Simulation summary

At the r²SCANh level, monoclinic ZnAl4O7 (#15) shows a calculated largest energy gap near the Fermi level of 5.628 eV and a calculated ε(lowest unoccupied) − ε(highest occupied) of 5.628 eV.
According to hybrid DFT (HSE06), a neutral vacant C site (VC) in rhombohedral Y8C3NS4 (#166) (32-atom supercell, elemental reference states) (remark: doubtful: it includes the strain energy of another functional's geometry) has an E_form of 1.88 eV.
According to hybrid DFT (HSE06), the (010) surface plane of orthorhombic YAlN2 (#33) (7.0 Å thick layer) has an ionization energy of 4.55 eV.
According to DFT-PBEsol, a (100) film of LaPtRhGe2 (about 8 Å thick (on the ordered crystal's own axes)) has an a of 4.267 Å, a unit cell dimension b of 10.22 Å, an avg. NN distance r_NN of 2.581 Å and a vertical height h between the lowest and highest atoms of 6.872 Å.
At the PET-OMat-S (machine-learned potential) level, monoclinic Mg8Au2Cu4AlGa (#10) shows a Voigt–Reuss–Hill shear modulus of 22.06 GPa, a polycrystalline Young's modulus (Hill) of 59.51 GPa, a highest Gamma-point phonon wavenumber of the calculated cell of 297.4 cm⁻¹, a Voigt-Reuss-Hill Poisson ratio ν_VRH of 0.349, a longitudinal sound speed in the polycrystalline material of 4.070 km/s and a shear sound speed (polycrystalline) of 1.960 km/s.
At the DFT-PBEsol level, tetragonal HfZrCoSi2 (#119) shows a lowest optical phonon frequency at Γ (imaginary shown as negative) of 77.19 cm⁻¹.
According to BEEF-vdW, the (11-20) surface plane of trigonal AgCu4Al3 (#156) (5.5 Å thick layer) (remark: doubtful: it includes the strain energy of another functional's geometry) has an E_surf of 1.12 J m-2.
At the DFT (r2SCAN) level, Sc substituting for Ba in tetragonal BaO2 (I4/mmm) (12.5% Sc) shows a total magnetization of the cell of 1 μ_B and a largest on-site spin moment of 0.657 μ_B.
According to DFT (LDA), a Bi-for-Cu substitution (BiCu) (site 1 of 2) in enargite-type Cu3SbS4 (sublattice concentration 1/12) has a density of states within about 0.4 eV of the Fermi energy of 0.279 states/eV per atom.
At the DFT-PBEsol level, monoclinic InCoTiSe3 (#11) shows an a of 8.327 Å, a unit cell dimension b of 3.553 Å and a length of lattice vector c of 9.150 Å.
According to DFT-PBEsol, the (11-20) surface plane of rhombohedral SnGe4Se2Te3 (#160) (4.1 Å thick layer) has an electron affinity χ of 4.02 eV.
According to hybrid DFT (HSE06), TaTi2C3 (P-3m1) has a calculated E_gap of 0.00 eV.
According to r²SCAN+SOC, La3Pt4Ge2 (C2/m) (remark: doubtful: it includes the strain energy of another functional's geometry) has a formation enthalpy of -1.14 eV/atom.
According to MS-B86bl, a neutral vacant Al site (VAl) (site 1 of 3) in rhombohedral Sr2CaAl9 (#166) (48-atom supercell, elemental reference states) (remark: doubtful: it includes the strain energy of another functional's geometry) has an E_form of 1.04 eV.
According to DFT (LDA), a (0001) thin film of Ir4Co (parent-cubic {111} orientation, thickness of about 11 Å, with replacement of the outermost iridium by platinum) has a net magnetic moment μ of 0.24 μB/atom.
According to DFT (LDA), I substituting for Te (next to 2 Sb and 1 Y) in K2YSbTe4 (P2/m) (1 in 16) has a calculated largest energy gap near the Fermi level of 1.063 eV and a calculated ε(lowest unoccupied) − ε(highest occupied) of 0.000 eV.